Crystal & Space group & Case & Theory & Remark & Apparent carrier conc. n_Hall at 295 K (from magnitude of avg. RH) [×10²² cm⁻³] & Hall mobility at 295 K divided by the mean free path in nm [cm² V⁻¹ s⁻¹] \\
\hline
Ni3Si5Y2 & Ibam & at the r2SCAN equilibrium geometry, lattice constants ordered c < a < b & LAK + Boltzmann transport with a constant mean free path & the same calculation in r2SCAN missed its lab check & 0.700 & 3.74 \\
RuTa & P4/mmm & DFT-r2SCAN optimised crystal structure & r2SCAN + spin-orbit coupling + Boltzmann transport with a constant mean free path & the same calculation in r2SCAN missed its lab check; the lattice has imaginary phonons at 295 K in one or more functionals; the mean Hall coefficient's sign depends on the scattering that is assumed & 9.45 & 1.06 \\